Simulation summary

Within SOGGA, a (110) thin film of Sr₃MgIn₂ (film thickness ~9 Å) is found to have a N(E) within ~0.2 eV of EF of 1.028 states/eV per atom.

Within r2SCAN+SOC, the (100) surface of BiSb₃Te₆ [Imm2] (4.3 Å slab) (remark: doubtful) is found to have a N(E) within ~0.2 eV of EF of 0.316 states/eV per atom.

Within r²SCAN, the (110) surface of TiVRuSn [F4̄3m] (6.7 Å slab) is found to have a N(E) within ~0.2 eV of EF of 0.480 states/eV per atom, a spin polarization near EF of 67.00 % and a largest local spin magnetic moment μ_spin of 2.605 μ_B.

Within r²SCAN, Zr₂TiCu [P4/mmm] is found to have a N(E) within ~0.2 eV of EF of 0.739 states/eV per atom and a ⟨vF⟩ of 2.881 10⁵ m/s.

Within r²SCAN, the (010) surface of Y₂Fe₂CSn₂ [C2/m] (6.1 Å slab) is found to have a N(E) within ~0.2 eV of EF of 0.467 states/eV per atom, a spin polarization near EF of 21.77 % and a largest local spin magnetic moment μ_spin of 2.776 μ_B.

The (0001) surface of Mg3Au2Ag2 [R-3m] (6.7 Å film) was studied in LDA, where its N(E) within ~0.2 eV of EF equals 0.321 states/eV per atom.

Pt₄NiAg [P4/mmm] was studied in BEEF-vdW, where its N(E) within ~0.2 eV of EF equals 1.031 states/eV per atom, its spin polarization near EF equals -13.18 % and its largest local spin magnetic moment μ_spin equals 0.786 μ_B.

A (100) thin film of Ca₂Pd₂Cu (roughly 7 angstroms thick, using the ordered phase's crystallographic axes) was studied in GGA-PBEsol, where its N(E) within ~0.2 eV of EF equals 0.424 states/eV per atom.